When the (001) monoclinic InPO$_{4}$·2H$_{2}$O surface (outermost layer H (out of OH$_{2}$), subsurface OH (out of OH$_{2}$), O, O, P, InOH, O$_{2}$H, O$_{2}$H, InOH, P, O, O and OH$_{2}$) is calculated with r²SCAN, the outer atoms move out from slab middle (H) is -0.12 Å.
We ran r²SCAN on the (100) cubic Laves phase Al$_{2}$Er surface (outermost layer 2 Al, subsurface Er) and found that its work function is 4.2 eV.
We ran HSE on the (130) facet of orthorhombic CsDyZnSe3 (space group No. 63) (Zn termination above Cs, from the bulk band edges) (remark: 4f levels left out) and found that its ionization energy is 5.2 eV.
When the (0001) ZnBaSi surface (space group P6$_{3}$/mmc, No. 194) (outermost layer a half layer of Ba, subsurface ZnSi) is calculated with r²SCAN, the tensile surface stress averaged over directions is 0.3 N/m.
We ran r²SCAN on CeSrI$_{4}$ (space group C2/c, No. 15) and found that its calculated band gap is 0.0 eV.
When the (100) Tl$_{2}$MnF$_{5}$·H$_{2}$O surface (space group Cmcm, No. 63) (outermost layer Tl, subsurface F) is calculated with r2SCAN+U+rVV10, the moment within spheres of topmost atoms (Mn) is 3.24 μB.
When the (112) Cu$_{3}$Sr$_{2}$O$_{4}$Cl$_{2}$ surface (space group I4/mmm, No. 139) (outermost layer Cu$_{2}$O$_{2}$, subsurface Sr, from the bulk band edges) is calculated with HSE, the electron affinity is 2.3 eV.
When the (001) ST12 Ge surface (outermost layer Ge, subsurface Ge) is calculated with r²SCAN, the filled surface states above valence top is 0.31 eV, the empty surface states below conduction bottom is 0.11 eV and the tensile surface stress averaged over directions is 0.8 N/m.
When a V$_\text{Cu}$ center in stannite-type SnMgCu$_{2}$S$_{4}$ is calculated with HSE, the transition level above valence band (0/-1) is 0.11 eV and the transition level below conduction band (0/-1) is 1.37 eV.
When the (0001) surface of GdOF (space group R-3m) (ending in F over Gd, from the bulk band edges) is calculated with HSE, the electron affinity is 1.0 eV.
When a V$_\text{Se}$ center in Ga$_{2}$InAg$_{3}$Se$_{6}$ (space group I-4, No. 82) (8g site at (0.23, 0.26, 0.12)) is calculated with r2SCAN+rVV10 with HSE06 band edges (remark: further charges may be stable), the transition level above valence band (+2/0) is 0.17 eV, the transition level below conduction band (+2/0) is 1.09 eV, the transition level above valence band (0/-1) is 1.21 eV and the transition level below conduction band (0/-1) is 0.06 eV.
When the (20-1) surface of HfAu4Zn (space group C2/m) (ending in half a plane of Au2Zn over Au) is calculated with r²SCAN, the tensile surface stress averaged over directions is 0.9 N/m.
We ran r2SCAN+rVV10 on a self-trapped electron in C8H8Cu2N8 (space group P21/c) and found that its trapping energy is 0.22 eV, its level below conduction band is 1.07 eV and its distortion energy is 0.85 eV.
When the Y$_\text{Zr}$–Y$_\text{Hf}$ pair in ZrHfO$_{4}$ (space group Pc, No. 7) (atomically ordered alloy) is calculated with PBE0, the transition level above valence band (0/-2) is 1.30 eV.
We ran r²SCAN on the (110) Zn$_{3}$HgS$_{4}$ surface (space group Pmn2$_{1}$, No. 31) (outermost layer HgS, subsurface ZnS, from the bulk band edges) and found that its electron affinity is 4.3 eV.
When the (001) CdBaS$_{2}$ surface (space group Pnma, No. 62) (outermost layer S, subsurface Cd, from the bulk band edges) is calculated with r2SCAN+rVV10, the electron affinity is 4.0 eV.
When the (001) surface of SrLaBi2S6 (space group P21/c) (ending in Bi (out of BiS) over S, S (out of BiS) and Sr) is calculated with r2SCAN+rVV10, the surface energy is 0.8 J/m2.
When a P$_\text{S}$ center in rhombohedral BS is calculated with r2SCAN+rVV10 with HSE06 band edges, the transition level above valence band (0/-1) is 0.91 eV and the transition level below conduction band (0/-1) is 2.04 eV.
When the (010) WCa$_{3}$O$_{6}$ surface (space group P2$_{1}$/c, No. 14) (outermost layer O, subsurface O and CaO, from the bulk band edges) is calculated with r²SCAN, the electron affinity is 3.0 eV.
When the (102) surface of Ag2GaAlSe4 (space group I-4) (ending in Se over Ag2GaAlSe2) is calculated with r2SCAN+rVV10, the mean surface energy is 0.55 J/m², the filled surface states above valence top is 0.21 eV and the mean tensile surface stress averaged over directions is 0.4 N/m.
When a Mg$_\text{i}$ center in dolomite CaMgC$_{2}$O$_{6}$ (space group R-3, No. 148) (at the allowed chemical potentials that minimize its formation energy) is calculated with r2SCAN with HSE06 band edges (remark: further charges may be stable), the formation energy with Fermi level at valence band top (charge +2) is -2.38 eV, the formation energy with Fermi level at valence band top (charge +1) is 1.16 eV and the formation energy with Fermi level at valence band top (charge 0) is 5.82 eV.
We ran HSE on the (100) surface of B-Ta2O5 (space group C2/c) (ending in O over Ta, from the bulk band edges) and found that its ionization energy is 8.9 eV.
When a disordered solid solution of Ga$_{1.5}$Y$_{0.5}$Se$_{3}$ (space group Cc, No. 9) is calculated with HSE (remark: The cell didn't keep the structure that is given, since its atoms moved up to 1.9 Å from their sites, so its values are those of a distorted form), the calculated band gap is 2.1 eV.
We ran r²SCAN on Ba3FeIr2O9 (space group P63/mmc) and found that its net moment is 0.5 μB/atom.